DFT results

Ru vacancy in a stack of amorphous Al2O3 between Ru(0001) electrodes, topmost electrode plane facing the oxide at interface 1, 1 O + 9 Ru ligands, Ns = 10.5×10¹³ cm⁻² by r2SCAN meta-GGA (remark: one site in one model) => shortest cross-vacancy Ru-Ru distance 2.58 angstrom
Ru vacancy in a stack of amorphous HfO2 between Ru(0001) electrodes, 4.2 angstrom beneath interface no. 1 within the electrode, bonding partners 12 Ru, 10.5×10¹³ per square centimetre by r2SCAN meta-GGA (remark: one site in one model) => shortest cross-vacancy Ru-Ru distance 2.56 angstrom